First-principles data

A sheet of PbSe in Cmcm (4 layers) was studied in DFT-PBE, where its ionisation energy equals 4.31 eV.

A neutral Ge monovacancy (V_Ge) (next to 1 Ge and 3 Sn) in ordered Sn0.125Si0.375Ge0.5 in #156 (32-atom cell, from the pure elements) was studied in DFT-PBEsol, where its ΔE_f equals 0.83 eV.

Within PBE0, Al6Y3In2ScN12 in #157 (remark: doubtful: it includes the strain energy of another functional's geometry) is found to have a mixing energy relative to InYAl2N4 and ScYAl2N4 in the P3m1 structure of 0.044 meV per atom.

Within DFT-PBE, the (110) surface of zinc blende boron phosphide in #216 (9.5 Å film) is found to have an E_vac − E_CBM of 5.09 eV.

Within PBE+D3(BJ), InAl3Ga2P4As2 in #8 (remark: doubtful) is found to have an electron band mass of 0.17 m_e.

Within HSE06@PBE, the (100) surface of orthorhombic perovskite sodium antimonate (11.0 Å film) is found to have an E_vac − E_CBM of 5.06 eV.

Within DFT-PBEsol, Pd4SeS7 in R3 (remark: doubtful: the average over energy may be far from the value at the Fermi level itself, and can even change the other way) is found to have a density of electronic states g(E) within roughly 0.4 eV on either side of the Fermi level of 0.546 states/eV per atom.

Within r2SCAN+rVV10+SOC, the (010) surface of indium(I) iodide in #63 (6.2 Å film) is found to have an ionisation energy of 4.95 eV.